Computed values

| Compound | Symmetry | Theory | Remark | Formation energy from the elements [eV/atom] | observed |
|---|---|---|---|---|---|
| Li4CuNCl2 | #71 | DFT (PBEsol) | - | -1.08 | - |
| 2H-silver aluminate | - | DFT (PBEsol) | - | -2.02 | - |
| vaterite calcium carbonate (Ama2 model) | - | DFT (PBEsol) | - | -2.32 | CaCO3 (R-3c): formation enthalpy -1207.6 kJ/mol (298 K) |
| CdV2Te4 | #12 | HSE06 hybrid DFT | - | -0.65 | - |
| KMgCuSe2 | #13 | rev-vdW-DF2 | doubtful: it includes the strain energy of another functional's geometry | -0.93 | - |
| FeGaSn | #216 | r2SCAN-L | not the ground state; doubtful | 0.22 | - |
| TaCuNi | #194 | r2SCAN meta-GGA | - | -0.06 | - |
| Cs2YbCl4 | I4/mmm | DFT (PBEsol) | - | -2.21 | - |
| ScZnAg2 | #99 | HSE06 hybrid DFT | - | -0.18 | - |
| CsRbH4N2 | #6 | r2SCAN+rVV10 | - | -0.44 | - |
| MgZn5S5Se | #156 | r2SCAN meta-GGA | - | -1.07 | - |
| Nb2TaVC4 | #166 | HSE06 hybrid DFT | - | -0.64 | - |
| Pt3Tl | #221 | DFT-LDA | - | -0.04 | - |
| Li2YScSe4 | P2/m | BLYP | - | -1.72 | - |
| VTaNbIr | F-43m | HSE06 hybrid DFT | - | -0.45 | - |
| Ba2Ga | I4/mcm | PET-MAD-S 1.6 (machine-learned potential) | - | -0.28 | - |
| Pb3Cd2S2Se3 | R3m | DFT-LDA | doubtful: it includes the strain energy of another functional's geometry | -0.51 | - |
| Ba2ZnH6 | P-3m1 | DFT (PBEsol) | - | -0.43 | - |
| Sn2Ge2STe2Se | #6 | PET-MAD-S 1.6 (machine-learned potential) | doubtful: it includes the strain energy of another functional's geometry | -0.21 | - |
| Li2AgBiF6 | #146 | DFT (PBEsol) | - | -2.30 | - |
| AlGa3P2Sb2 | #5 | PET-OMAD-S+D3(BJ) (machine-learned potential) | - | -0.21 | - |
| HfMoSe4 | #12 | rVV10 | - | -0.75 | - |
| RuCuAl4 | #166 | optB86b-vdW | - | -0.26 | - |
| AuAg | #141 | MACE-MPA-0 (machine-learned potential) | - | -0.05 | Ag0.5Au0.5 (alloy, Fm-3m): formation enthalpy -0.95 kcal/mol (solid solution) |
| Ti2TaAlC2 | #186 | PET-OMat-S (machine-learned potential) | - | -0.77 | - |
| SiGe3S4 | Cm | rVV10 | - | -0.36 | - |
| Zr2TiNi | #123 | r2SCAN+rVV10 | - | -0.15 | - |
| Co3Ag2Ni3 | #156 | DFT (PBEsol) | - | 0.18 | - |
| Mo3S5Se | #8 | SCAN+rVV10 | doubtful: it includes the strain energy of another functional's geometry | -0.73 | - |
| CaYPS | #160 | DFT (PBEsol) | - | -1.87 | - |
| LaPdZn2Al | Imm2 | r2SCAN meta-GGA | - | -0.58 | - |
| HfSn3O8 | Pmmm | DFT-LDA | doubtful: it includes the strain energy of another functional's geometry | -2.40 | - |